1. orthorhombic ordered ZnSe$_{0.125}$Te$_{0.875}$ (Pmm2, #25): PBEsol m$_{e}$* 0.09 m_e